Computed values

With DFT-r2SCAN, we obtain for Rb2NaHgF6 in I4/m a lattice constant a of 6.126 Å, a lattice constant c of 9.003 Å, a density of 4.998 g/cm³, a mean distance to the nearest neighbour of 2.326 Å and a shortest distance between two atoms of 2.121 Å.